DFT results

At the DFT (r2SCAN) level, Fr2 H6 Mn1 Na1 (space group P-3m1) shows a nearest-neighbour Mn–H distance of 1.68 Å, a nearest-neighbour Na–H distance of 2.28 Å and a nearest-neighbour Fr–H distance of 3.18 Å.

At the r2SCAN+U level, Bi1 Cr1 O3 (space group R3c) shows a nearest-neighbour Cr–O distance of 1.98 Å and a nearest-neighbour Bi–O distance of 2.34 Å.

At the r2SCAN+rVV10 level, BiOS (space group I4/mmm) shows a shortest S–S distance of 2.07 Å and a nearest-neighbour Bi–O distance of 2.33 Å.

At the DFT (r2SCAN) level, Ag1 La1 Ni1 Sn2 (space group P4/nmm) shows a nearest-neighbour Ni–Sn distance of 2.50 Å, a nearest-neighbour Ag–Sn distance of 2.81 Å and a nearest-neighbour La–Sn distance of 3.40 Å.